formula, system, functional, lowest Wiberg bond order from Ce to the ligand's carbonyl O, highest Wiberg bond order from Ce to the ligand's carbonyl O, minimum cerium–water Wiberg bond index, highest Wiberg bond index (WBI) between Ce and a coordinated water molecule
aqueous [Ce(C5H7O2)2(H2O)4]⁺ ion, "square antiprismatic, doublet, ligand bound by 4 carbonyl O; ligand, in any protonation state: acetylacetonate", ωB97M-V/SMD//B3LYP-D4 with no outer waters, 0.42, 0.45, 0.25, 0.26